{"formula": "LaIrZn", "sg": "Pnma", "case": "neutral La-on-Ir antisite, 24-atom cell, from the pure elements", "xc": "r2SCAN meta-GGA", "defect formation enthalpy ΔHf [eV]": 3.13}
{"formula": "Ir₄Cu(101) slab", "sg": "#87", "case": "9.6 Å thick film", "xc": "SCAN+rVV10", "workfunction [eV]": 5.04}
{"formula": "Ti₃CuZn₂(110) slab", "sg": "#123", "case": "3.9 Å thick film", "xc": "N12", "DOS within ~0.2 eV of EF [states/eV per atom]": 2.161}
{"formula": "manganese(II) dicyanamide", "sg": "#136", "case": "P_N center (next to 1 C), 1/24 substitution", "xc": "PBEsol+DMFT", "remark": "not the ground state", "maximum PM-phase persistent d-shell moment [Bohr magnetons]": 4.801, "highest instantaneous on-site magnetic moment of the d electrons [Bohr magnetons]": 4.821}
{"formula": "VRuAg2", "sg": "P4/nmm", "case": "(100) surface, 8.8 Å film", "xc": "HSE06 hybrid DFT", "calculated VBM–CBM gap [eV]": 0.00}
{"formula": "ordered PbS₀.₂₅Se₀.₂₅Te₀.₅", "sg": "#12", "xc": "r2SCAN meta-GGA", "remark": "doubtful", "electron effective mass [m0]": 0.15}
{"formula": "VFe₂C", "sg": "#33", "xc": "DFT (PBEsol)", "DOS within ~0.4 eV of EF [states/eV per atom]": 0.973, "spin polarisation of the electronic states near the Fermi level [%]": -14.67, "highest spin moment of any atom [Bohr magnetons]": 0.695, "enthalpy of mixing ΔH_mix from the Pnma end members V₃C and Fe₃C [meV per atom]": -98.41}
{"formula": "CuGe₂As₃(010) slab", "sg": "#9", "case": "5.9 Å thick film", "xc": "DFT (PBEsol)", "remark": "doubtful", "workfunction [eV]": 4.92}
{"formula": "Zr2In9", "sg": "P-3m1", "case": "Nb substituting for Zr, 1 in 6", "xc": "r2SCAN meta-GGA", "unit cell dimension a [Å]": 6.198, "c [Å]": 7.981, "average distance from the dopant site to its 12 nearest neighbors [Å]": 3.146, "change in cell volume per atom [%]": 0.416}
{"formula": "CuInSn2", "sg": "P4/mmm", "case": "neutral Sn-on-Cu antisite, 32-atom cell", "xc": "DFT (PBEsol)", "DOS within ~0.4 eV of EF [states/eV per atom]": 0.435}
{"formula": "Y₅Ru₄Ga", "sg": "#123", "case": "neutral V_Y center (14-fold site), 40-atom supercell, elemental reference states", "xc": "HSE06 hybrid DFT", "remark": "doubtful: it includes the strain energy of another functional's geometry", "defect formation enthalpy ΔHf [eV]": 3.65}
{"formula": "In4Ga2N5As", "sg": "P1", "case": "neutral N vacancy (site 4 of 5), 24-atom cell", "xc": "HISS", "DOS within ~0.4 eV of EF [states/eV per atom]": 0.156}
{"formula": "Hf₂FeIn", "sg": "#123", "xc": "WC", "remark": "doubtful", "average Fermi velocity [10⁵ m/s]": 2.242}
{"formula": "CaAuZn₂", "case": "(010) thin film, approximately 10 Å thick, indexed in the ordered unit cell, with Li on the outermost Ca sites", "xc": "WC", "remark": "doubtful", "DOS within ~0.2 eV of EF [states/eV per atom]": 0.373}
{"formula": "Mg₂Hf₂Ti", "sg": "#139", "case": "Cu_Mg center, 1/10 substitution", "xc": "DFT (PBEsol)", "DOS within ~0.4 eV of EF [states/eV per atom]": 0.778}
{"formula": "hafnium germanate", "sg": "#88", "case": "Co_Ge center, 1/8 substitution", "xc": "r2SCAN meta-GGA", "total spin magnetic moment of the cell [Bohr magnetons]": 5, "highest spin moment of any atom [Bohr magnetons]": 3.134}
{"formula": "Mg₃RuPd₂InGe₂", "sg": "#38", "xc": "optB88-vdW", "DOS within ~0.4 eV of EF [states/eV per atom]": 0.415}
{"formula": "SrZnGa₂Sn(100) slab", "sg": "#44", "case": "6.7 Å thick film", "xc": "HISS", "remark": "doubtful", "DOS within ~0.2 eV of EF [states/eV per atom]": 0.421}
{"formula": "Zr3C2N", "sg": "P-3m1", "case": "(10-10) surface, 8.5 Å film", "xc": "HSE06 hybrid DFT", "DOS within ~0.2 eV of EF [states/eV per atom]": 0.412}
{"formula": "BaSr₂Pd", "sg": "#63", "case": "Ca_Sr center, 1/12 substitution", "xc": "r2SCAN meta-GGA", "remark": "doubtful: the cells may differ in a second way, such as a distortion that only some of them made, so their differences needn't come from the stated change", "unit cell dimension a [Å]": 4.265, "cell length b [Å]": 14.39, "c [Å]": 11.04, "average distance from the dopant site to its 2 nearest neighbors [Å]": 3.029, "change in cell volume per atom [%]": 0.804}
{"formula": "ordered KCaAs₀.₇₅P₀.₂₅", "sg": "#107", "xc": "MACE-MPA-0 (machine-learned potential)", "mean atomic volume [Å³/atom]": 32.5}
{"formula": "V₁₁Ru(001) slab", "sg": "#71", "case": "6.2 Å thick film", "xc": "DFT (PBEsol)", "DOS within ~0.2 eV of EF [states/eV per atom]": 1.446}
{"formula": "Hf₂B₃(100) slab", "sg": "#63", "case": "5.2 Å thick film", "xc": "r2SCAN meta-GGA", "⟨dNN⟩ [Å]": 2.070, "separation of the film's two opposite outermost atomic planes [Å]": 3.489, "smallest interatomic separation [Å]": 1.804}
{"formula": "pyrochlore lutetium stannate", "case": "La_Lu center, 1/8 substitution", "xc": "HSE06 hybrid DFT", "remark": "doubtful: it includes the strain energy of another functional's geometry", "substitution energy [eV]": 0.02}